Computed values

Task: estimate the r2SCAN+rVV10 result for a surface Ta atom (bonded to 3 N, and to Cl of the adsorbate; level with the adsorbate-free surface's top heavy atom; one of 5 alike) beside reacted HfCl4 (split into Cl2Hf (on Ta) and 2 × Cl (on Ta)) on bare θ-TaN(0001), ending in Ta (coverage 1.12 per nm²) (remark: the surface is metastable, as it has a lower form; other products may be lower).
Answer: shortest Ta–N bond 2.22 angstrom, longest Ta–N bond length 2.27 angstrom and r(Ta_surf–Cl_ads) 2.49 angstrom